Calculated properties

compound & case & method & remark & ¹¹⁵In C_Q [MHz] & electric field gradient asymmetry parameter \\
\hline
glassy InGaZnO4 & In atom (bonded to 4 O; to 5 O without the defect; 2.33 Å from the defect) at an O vacancy (charge +2; the missing O was bonded to 2 In and 1 Ga; nearest metals In at 2.3 Å, In at 2.5 Å, Ga at 3.0 Å, In at 3.2 Å and Ga at 3.4 Å) & r²SCAN & such values missed their lab check, which had only other elements; a learned potential made the glass & 140 & 0.48 \\